Calculated properties

an unsaturated bond on a Ga atom bonded to three As atoms, close to the interface of Al2O3 on In0.5Ga0.5As(110) (0.8 Å into the In0.5Ga0.5As from interface 2, the lower (110) face of In0.5Ga0.5As against Al2O3, total charge 0, reaction: Ga-H → bare Ga + H in a nearby bond) was studied in RPBE (remark: one path at one site in one model; the bonds that change differ from those named; not checked against measurements), where its barrier for the forward reaction equals 1.36 eV.
a gallium dangling bond back-bonded to three nitrogen atoms near the interface of SiO2 on polar Al0.25Ga0.75N faces (0.6 Å into the Al0.25Ga0.75N from interface 1, the metal face, (0001), of Al0.25Ga0.75N against SiO2, total charge 0, reaction: Ga-H + H′2 → Ga-H′ + HH′) was studied in RPBE (remark: one path at one site in one model; more than one step, with one saddle converged; not checked against measurements), where its barrier for the forward reaction equals 0.58 eV and its E_TS − E_FS equals 0.57 eV.
Within HISS, a Ge dangling bond (backed by two Si and one Ge) near the interface of SiO2 on relaxed Si0.5Ge0.5(001) (0.5 Å into the Si0.5Ge0.5 from interface 2, total charge 0, reaction: Ge-H → bare Ge + H in a nearby bond) (remark: one path at one site in one model; more than one step, with one saddle converged; the same calculation in HSE06 missed its lab check) is found to have a barrier for the forward reaction of 2.53 eV.
an O vacancy near the interface of the (001) face of monoclinic HfO2 on amorphous SiO2 (1.7 Å into the monoclinic HfO2 from interface 2, total charge +1, reaction: H in the O vacancy → the vacancy + H on a nearby anion) was studied in HISS (remark: one path at one site in one model; not checked against measurements), where its barrier for the forward reaction equals 2.93 eV, its E_TS − E_FS equals 0.97 eV and its ΔE = E_final − E_initial equals 1.96 eV.